{"formula": "4H-SiC", "sg": "P63mc", "case": "Mg on Si's site next to interstitial C, 4H polytype, charge +1, Cs symmetry, local vibrational mode: the 7th highest of 8, mostly of atoms other than the defect's C and Mg, in a phonon gap", "xc": "DFT-r2SCAN", "remark": "its lab check passed, but had no case like this", "harmonic wavenumber [cm-1]": 645, "harmonic wavenumber (¹³C in place of ¹²C at the defect's C) [cm-1]": 645, "harmonic wavenumber (¹³C in place of ¹²C at a C 2.11 Å from the defect's Mg) [cm-1]": 644}
{"formula": "reaction Ni(CH2CHCH2)(Cp)* → Ni(CH2CHCH2)* + (Cp)* on Ni/Si-terminated NiSi(111) precovered with 3.5 CH3 per nm²", "case": "1.16 nm² surface supercell", "xc": "RPBE//rev-vdW-DF2", "remark": "the layer rearranges into a higher form than its reference, and a lower one may exist; the barrier may be far too high, as the path may not begin at the reactant's lowest pose; the reactant is unbound in this method, so this means little", "activation barrier from the adsorbed reactant [eV]": 1.09}
{"formula": "α-quartz SiO2", "sg": "P3221", "case": "Ga on Si's site next to interstitial Cu, charge +1, spin 1/2, about C1 symmetry, nucleus: Si with 4 O at 1.59 to 1.64 Å, 2.82 Å from the atom with the most spin", "xc": "DFT-HSE06", "remark": "the isotropic part lacks core polarization", "principal ²⁹Si hyperfine value (smallest in size) [MHz]": 1.07, "principal ²⁹Si hyperfine value (middle in size) [MHz]": 2.19, "principal ²⁹Si hyperfine value (largest in size) [MHz]": 3.32}
{"formula": "free-standing (10-10)-cut membrane of corundum-structured Ga2O3 (R-3c) comprising 10 cationic layers", "case": "H2O adsorbed on both surfaces at 7 per 67 Å² each, indexed to lattice parameters 5.0, 5.0 and 13.4 Å", "xc": "PBEsol on r²SCAN+rVV10 geometries", "remark": "not checked against measurements", "energy relative to the bulk β (C2/m) phase and free H2O at 0 K [meV per cation]": -97.8, "energy of the crystal that it was cut from relative to the bulk β (C2/m) phase [meV per cation]": 24.7}
{"formula": "monoclinic HfO2", "sg": "P21/c", "case": "(Ca_Hf + V_O) complex, charge +1, spin 1/2, on the O site with 3 Hf at a mean 2.08 Å, about C1 symmetry, nucleus: O with 2 Hf at 1.98 to 2.06 Å and 1 Ca at 2.25 Å, 2.81 Å from the atom with the most spin", "xc": "DFT-HSE06", "remark": "this charge is never the stable one", "net p spin on the atom (in its PAW sphere) [electrons]": 0.030}
{"formula": "H2O2 adsorbed on GaN(0001), with OH on three in four of the top Ga atoms and H2O on the rest", "case": "coverage 0.95 per nm², intact", "xc": "rev-vdW-DF2//r²SCAN+rVV10", "remark": "not checked against measurements; the slab has an unscreened polarization field; the surface is metastable, as it has a lower form; at best metastable, as a reacted form is lower in r2SCAN+rVV10", "adsorption energy (negative if bound) [eV]": -0.79}
{"formula": "amorphous GaZnO_x (Ga/Zn = 5/1)", "case": "Ga atom (neighbours O at 1.78, 1.86, 1.89 and 1.95 Å; nearest metal Zn at 3.11 Å; 4.55 Å from the defect) at an O vacancy (charge +1; the missing O was bonded to 3 Ga; nearest metals Ga at 1.5 Å, Ga at 1.7 Å, Ga at 3.0 Å, Ga at 3.2 Å and Ga at 3.6 Å)", "xc": "LAK on r²SCAN geometries", "remark": "not checked against measurements; a learned potential made the glass; the isotropic part lacks core polarization; this form is never the stable one in HSE06", "isotropic ⁶⁹Ga hyperfine coupling [MHz]": 23.7, "principal ⁶⁹Ga hyperfine value (smallest in size) [MHz]": 21.5, "principal ⁶⁹Ga hyperfine value (middle in size) [MHz]": 21.6, "principal ⁶⁹Ga hyperfine value (largest in size) [MHz]": 27.9}
{"formula": "pristine Ag(111)", "case": "ordered monolayer of the carboxylic acid C11H5F17O2 (R-COOH → RCOO* + ½ H2, R = 1H,1H,2H,2H-perfluorodecyl), 2.32 molecules per square nanometre, with 1 in the computational cell", "xc": "BEEF-vdW on rev-vdW-DF2 geometries", "remark": "this kind of calculation missed its lab check; such changes were mostly too negative", "change in work function on coating [eV]": 0.74}
{"formula": "gaseous Hf(vinyl)(NMe2)3", "case": "name: tris(dimethylamido)(vinyl)hafnium", "xc": "binary-encounter-Bethe (BEB) theory on G0W0 levels//ωB97X-D3(BJ)", "remark": "not checked against measurements", "peak total electron-impact ionization cross section [Å²]": 37.2, "electron energy at the peak of the ionization cross section [eV]": 71}
{"formula": "OSG network (SiCOH) of composition Si30C10O55H30 with a third as many CH3 groups as silicon atoms", "case": "reaction Si-O + H2S → Si-SH + H-O of one molecule with one Si-O bond, in the transition-state structure for one 1.63 Å bond of the attacked SiO4 unit, selected for a low-energy TS, the leaving O bridging 2 Si at an angle of 126°", "xc": "r²SCAN+rVV10", "remark": "the glass is a bond-switching model", "Bader charge of the attacked Si [e]": 3.16, "Bader charge of the leaving O [e]": -1.53, "Bader charge of the molecule's S [e]": -0.42, "Bader charge of the transferred H [e]": 0.47}
{"formula": "(111) facet of BaF2", "case": "reaction Ba* + 2 F* + pyridine(g) → Ba vacancy + BaF2(py)(g) (py = pyridine) at a top Ba atom (originally bonded to 7 F), surface unit cell of 1.48 nm²", "xc": "HSE06-D3(BJ)//r²SCAN+rVV10", "remark": "not checked against measurements", "overall reaction energy per atom removed [eV]": 5.12}
{"formula": "SiH3CH3 adsorbed on Si-terminated Mo3Si(110) precovered with 8.9 Si per nm²", "case": "1.35 nm² cell", "xc": "RPBE//rev-vdW-DF2", "remark": "the same calculation in rev-vdW-DF2 missed its lab check on clean surfaces; it binds differently on the clean surface", "change in adsorption energy from the clean surface (positive if weaker) [eV]": 0.92}
{"formula": "zinc blende ZnS", "sg": "F-43m", "case": "V_S, overall spin moment 0 μB when the defect charge is 0, 1 μB when it is -1", "xc": "DFT-r2SCAN", "remark": "such energies were too low in their lab check", "vertical photoionization energy (electron release from charge -1) [eV]": 1.00, "vertical emission energy if radiative (hole capture at charge -1) [eV]": 1.71}
{"formula": "single platinum atom on the (111) face of gold", "xc": "r²SCAN+rVV10", "distance to the nearest Au atom (at the easiest hop's saddle) [Å]": 2.56, "height above the clean surface's outermost atom (at the easiest hop's saddle) [Å]": 1.80, "Bader charge (at the easiest hop's saddle) [e]": -0.15, "magnitude of its Hirshfeld spin moment (at the easiest hop's saddle) [μB]": 0.00}
{"formula": "a Si dangling bond (backed by three N) with P in place of the Si near the interface of Si3N4 on the polar faces of Al0.25Ga0.75N", "case": "1.0 Å into the amorphous Si3N4 from interface 2, the N face, (000-1), of Al0.25Ga0.75N against Si3N4", "xc": "DFT-HSE06", "remark": "one site in one model", "net spin moment (charge state -1) [μB]": 1, "length of the P atom's shortest bond, to N (charge state -1) [Å]": 1.714, "intrinsic atomic orbital (IAO) charge of the P atom (charge state -1) [e]": 0.66, "largest Hirshfeld spin of one atom, on P (charge state -1) [μB]": 0.61}
{"formula": "a bilayer of GaSe-type Ga2SeTe (Te-Ga-Ga-Se from the bottom) on SnSe2 sliding from AbC AbbA to AbC BccB stacking", "case": "sites lettered from the bottom, anions in capitals, strained to a common lattice", "xc": "rev-vdW-DF2", "remark": "not checked against measurements; rough, as the gap is nearly or fully closed", "change in the electrostatic potential step (vacuum above minus below) [mV]": 77.3, "switchable 2D polarization (half the magnitude of the change in the vertical dipole per area) [pC/m]": 0.342}
{"formula": "rutile (TiO2)", "case": "Y_Ti, defect charge 0, electron spin 1/2, point symmetry ~C1", "xc": "r²SCAN on HSE06 geometries", "net spin on all the O atoms [electrons]": 1.08, "net spin on all the Ti atoms [electrons]": -0.09, "net spin on all the Y atoms [electrons]": 0.00}
{"formula": "aqueous cleavage of the Ga-O bond of Ga(OH)2(H2O)-OSn(OH)3 (a cluster model of an oxide of In, Ga, Zn or Sn, such as IGZO or ITO) by water", "case": "hydrolytic cleavage in neat water with 3 additional explicit waters", "xc": "LC-ωPBE-D3(BJ)/SMD//B3LYP-D4", "remark": "this method missed its lab check; includes the metal's uptake of water; the metal may hold too few waters; forms with a further bridge, which can be much lower, were left out", "Gibbs energy of the reactant complex relative to the separated reactants (25 °C) [kJ/mol]": -65.9, "Gibbs energy of the transition state relative to the separated reactants (Ga-O breaks, 25 °C) [kJ/mol]": -35.8, "Gibbs energy of the product complex relative to the separated reactants (25 °C) [kJ/mol]": -55.0}
{"formula": "parallel-aligned WS2 bilayer undergoing in-plane interlayer translation from AbA BcB to AbA CaC registry", "case": "stacking order: bottom → top, anions: uppercase", "xc": "optB86b-vdW", "remark": "not checked against measurements", "peak interlayer shear stress [MPa]": 463}
{"formula": "alpha-Al2O3", "sg": "R-3c", "case": "(F_O + Hf_Al) complex, lowest-energy structure taken separately for each charge", "xc": "DFT-r2SCAN", "remark": "not checked against measurements", "relaxation volume (charge +1, Fermi level at the valence band top) [Å³]": 13.8, "relaxation volume (charge +1, Fermi level at the conduction band bottom) [Å³]": 21.8}
{"formula": "HfZrO4", "sg": "Pc", "case": "Sc on Hf's site next to Si on Hf's site, polar orthorhombic phase, Hf and Zr in alternate (001) planes, charge 0, spin 1/2, about C1 symmetry, nucleus: Zr with 7 O at 2.04 to 2.34 Å, 3.53 Å from the atom with the most spin", "xc": "DFT-HSE06", "remark": "a lower, rearranged state exists; the isotropic part lacks core polarization", "axial ⁹¹Zr hyperfine coupling b (A∥ = a + 2b) [MHz]": -0.18}
{"formula": "In-Ga-Zn oxide (amorphous, 2:1:2 metal atomic ratio)", "case": "O atom (bonded to 1 In and 3 Zn; 3.81 Å from the defect) at interstitial H (charge +1; as a hydroxyl; nearest metals In at 2.6 Å, Zn at 2.7 Å, In at 2.7 Å, Ga at 2.7 Å and In at 3.0 Å)", "xc": "LAK on r²SCAN geometries", "remark": "such values missed their lab check; a learned potential made the glass", "quadrupole coupling C_Q of ¹⁷O [MHz]": -1.71}
{"formula": "Ge(100)-(2×1):H with H–Ge–Ge–H dimers", "case": "C atom (in C4H10AlO; bonded to 3 H and C; one of 2 alike) of the adsorbed product of the step Ge-H* + AlMe2(OiPr) → Ge-AlMe(OiPr)* + CH4, areal coverage of 0.78 per square nanometer", "xc": "PBEsol ΔSCF on r²SCAN+rVV10 geometries", "remark": "not checked against measurements; the product may have lower forms", "core-level C 1s binding-energy shift (relative to C bonded to 3 H and C in gaseous AlMe2(OiPr)) [eV]": -1.01}
{"formula": "CH3CH2I on Me-amd-precovered Rh(111) (2.5 Me-amd/nm²)", "case": "1.57 nm² cell, Me-amd: N,N'-dimethylacetamidinate", "xc": "rev-vdW-DF2", "net Bader charge on the adsorbate [e]": 0.10, "work function change on adsorption [eV]": -0.10, "highest harmonic wavenumber of the adsorbate [cm-1]": 3116}
{"formula": "Si(110):H (1 H per top Si)", "case": "etch step (*Si)(*SiH)Si(OH)2 + HF(g) → (*Si)SiF(OH)2 + *SiH2 (HF breaking the Si-Si chain bond; once the site has reacted with 1 H2O), 1.25 nm² supercell", "xc": "rev-vdW-DF2//r²SCAN+rVV10", "remark": "r2SCAN+rVV10 missed its lab check on barriers", "activation barrier (from the adsorbed state) [eV]": 1.57, "transition-state energy (relative to the separated reactants) [eV]": 1.04, "reverse barrier [eV]": 1.52}
{"formula": "gas-phase abstraction Rh(C2H4)2(acac) + NH2 → Rh(CH3C(O)CHC(CH2)O)(C2H4)2 + NH3", "case": "acac: acetylacetonate", "xc": "ωB97X-D3(BJ)", "activation entropy at 298 K and 1 bar (from separated reactants, doublet path) [J/(mol K)]": -133.3, "zero-point contribution to the activation enthalpy (from separated reactants, doublet path) [kJ/mol]": -2.2}
{"formula": "In-Ga-Zn oxide (amorphous, 1:3:6 metal atomic ratio)", "case": "O atom (bonded to 1 Ga and 2 Zn at 1.85 to 2.03 Å), melt-quench model no. 8, without defects", "xc": "HSE06 on r²SCAN geometries", "remark": "such values missed their lab check; a learned potential made the glass", "quadrupole coupling C_Q of ¹⁷O [MHz]": 5.77}
{"formula": "a single Ni adatom at an A step (with a square microfacet) of Cu(111)", "xc": "transition-state theory on RPBE with r²SCAN+rVV10's prefactor", "remark": "the same calculation in r2SCAN+rVV10 missed its lab check on barriers", "rate per path of descending the step by a hop (25 °C) [s⁻¹]": 9.4, "rate per path of descending the step by a hop (100 °C) [s⁻¹]": 1900, "rate per path of descending the step by a hop (250 °C) [s⁻¹]": 760000, "rate per path of descending the step by a hop (400 °C) [s⁻¹]": 2.1e+07}
{"formula": "initially bare monoclinic WO3(001), after adsorbing 2.8 HCl per nm²", "case": "removal of one surface atom as WO2Cl2(g), 1.08 nm² cell", "xc": "RPBE//r²SCAN+rVV10", "remark": "not checked against measurements; an upper bound", "removal energy (at the easiest site found, with any ligands taken from the surface) [eV]": 0.86}
{"formula": "amorphous phase of Zr2Al2O7", "case": "reaction Zr-O + H2 → Zr-H + H-O of one molecule with one Zr-O bond, typical-bond average, N = 3", "xc": "PBE0-D3(BJ) on r²SCAN+rVV10 geometries", "remark": "the same calculation in r2SCAN+rVV10 missed its lab check on reaction energies; a learned potential made the glass; the search is unsure in glasses with a metal; at some sites the attacked bond doesn't fully break", "reaction energy (from the free gas and the empty glass, negative if favourable) [eV]": 1.61}
{"formula": "In-Ga-Zn oxide (amorphous, 1:4:1 metal atomic ratio)", "case": "O atom (bonded to 3 Ga at 1.84 to 1.98 Å), melt-quench model no. 5, without defects", "xc": "DFT-r2SCAN", "remark": "such values missed their lab check; a learned potential made the glass", "quadrupole coupling C_Q of ¹⁷O [MHz]": 5.18, "field-gradient asymmetry η": 0.32}
{"formula": "pristine wurtzite ZnO(10-10)", "case": "O atom (bonded to H and C; donating an H bond to O) of intact adsorbed HCOOH, areal coverage of 0.75 per square nanometer", "xc": "r²SCAN ΔSCF on r²SCAN+rVV10 geometries", "remark": "not checked against measurements; at best metastable, as a reacted form is lower", "core-level O 1s binding-energy shift (relative to O bonded to H and C in gaseous HCOOH) [eV]": -2.82, "initial-state part of the O 1s shift (relative to O bonded to H and C in gaseous HCOOH) [eV]": -0.55, "final-state (screening) part of the O 1s shift (relative to O bonded to H and C in gaseous HCOOH) [eV]": -2.27}